Compound  Symmetry  Method  Heat of formation [eV per atom]
Cs2ZnGe3Se8  No. 19  vdW-DF2  -0.66